NiAs-type MgS | r2SCAN+rVV10 | lattice thermal conductivity in its best direction at 300 K by the Boltzmann equation in r2SCAN 11.34 W/(m K)
CdGaAsS (Pca2₁), temperature: 300 | r2SCAN | lattice thermal conductivity in its best direction at 300 K by the Boltzmann equation in r2SCAN 8.96 W/(m K) | mean lattice thermal conductivity with one isotope of each element at 300 K by the Boltzmann equation in r2SCAN 8.52 W/(m K) | share of the heat-carrying phonons' scattering that is by four-phonon collisions at 300 K by the Boltzmann equation in r2SCAN 12.0 % | free path beyond which half of the heat is carried at 300 K by the Boltzmann equation in r2SCAN 234.7 nm | lattice thermal conductivity along a at 300 K by the Boltzmann equation in r2SCAN 8.75 W/(m K) | lattice thermal conductivity along b at 300 K by the Boltzmann equation in r2SCAN 7.42 W/(m K)
Mg₃Se₂S (Cc) | r2SCAN | lattice thermal conductivity in its best direction at 300 K by the Boltzmann equation in r2SCAN 14.11 W/(m K)
In₇AlP₈ (F4̄3m) | r2SCAN+rVV10 | lattice thermal conductivity in its best direction at 300 K by the Boltzmann equation in r2SCAN 35.25 W/(m K)
Al₂Sn₄O₁₁ (P1̄) | r2SCAN+rVV10 | lattice thermal conductivity in its best direction at 300 K by the Boltzmann equation in r2SCAN 16.54 W/(m K)
Mg₃MoN₄ (Pmn2₁) | r2SCAN | lattice thermal conductivity in its best direction at 300 K by the Boltzmann equation in r2SCAN 43.17 W/(m K)
MgGaAlTe₄ (I4̄) | r2SCAN+rVV10 | lattice thermal conductivity in its best direction at 300 K by the Boltzmann equation in r2SCAN 5.71 W/(m K)
RaNb₈O₁₄ (Pbam) | r2SCAN | lattice thermal conductivity in its best direction at 300 K by the Boltzmann equation in r2SCAN 7.30 W/(m K)
ZrGe₂O₆ (P3̄1m) | r2SCAN | lattice thermal conductivity in its best direction at 300 K by the Boltzmann equation in r2SCAN 17.77 W/(m K)
MgZn₄Se₅ (P3m1) | r2SCAN | lattice thermal conductivity in its best direction at 300 K by the Boltzmann equation in r2SCAN 13.69 W/(m K) | mean lattice thermal conductivity with one isotope of each element at 300 K by the Boltzmann equation in r2SCAN 12.85 W/(m K) | share of the heat-carrying phonons' scattering that is by four-phonon collisions at 300 K by the Boltzmann equation in r2SCAN 14.3 % | free path beyond which half of the heat is carried at 300 K by the Boltzmann equation in r2SCAN 80.5 nm | lattice thermal conductivity along a at 300 K by the Boltzmann equation in r2SCAN 13.69 W/(m K) | lattice thermal conductivity along b at 300 K by the Boltzmann equation in r2SCAN 13.69 W/(m K)
Mg₂CdTe₃ (Cc) | r2SCAN | lattice thermal conductivity in its best direction at 300 K by the Boltzmann equation in r2SCAN 5.54 W/(m K)
BiNbO4 (Pnna) | r2SCAN | lattice thermal conductivity in its best direction at 300 K by the Boltzmann equation in r2SCAN 3.09 W/(m K) | rise in the lattice thermal conductivity in r2SCAN at 300 K with one isotope of each element 0.18 %